DFT results

* LaThH4 (I41/amd, tetragonal): r2SCAN, harmonic lowest zone-centre optical mode frequency calculated with r2SCAN (negative if imaginary) 97 cm-1, ω_max(Γ) (r2SCAN, no LO-TO splitting) 1153 cm-1, r2SCAN minimum phonon frequency ω_min over cell-doubling modes (< 0 if imaginary) 60 cm-1, frequency of the leading phonon instability in r²SCAN (negative, 0 if no mode is unstable) 0 cm-1, phonon cutoff frequency from r2SCAN 1153 cm-1, mean phonon wavenumber at the r²SCAN level 662 cm-1
* C49-titanium disilicide: r2SCAN, harmonic lowest zone-centre optical mode frequency calculated with r2SCAN (negative if imaginary) 200 cm-1, ω_max(Γ) (r2SCAN, no LO-TO splitting) 474 cm-1, r2SCAN minimum phonon frequency ω_min over cell-doubling modes (< 0 if imaginary) 122 cm-1, frequency of the leading phonon instability in r²SCAN (negative, 0 if no mode is unstable) 0 cm-1, phonon cutoff frequency from r2SCAN 474 cm-1, mean phonon wavenumber at the r²SCAN level 295 cm-1
* ZnGaAsS (Pmn21, orthorhombic): r2SCAN+rVV10, harmonic lowest zone-centre optical mode frequency calculated with r2SCAN (negative if imaginary) 75 cm-1, ω_max(Γ) (r2SCAN, no LO-TO splitting) 323 cm-1, r2SCAN minimum phonon frequency ω_min over cell-doubling modes (< 0 if imaginary) 40 cm-1, frequency of the leading phonon instability in r²SCAN (negative, 0 if no mode is unstable) 0 cm-1, phonon cutoff frequency from r2SCAN 341 cm-1, mean phonon wavenumber at the r²SCAN level 197 cm-1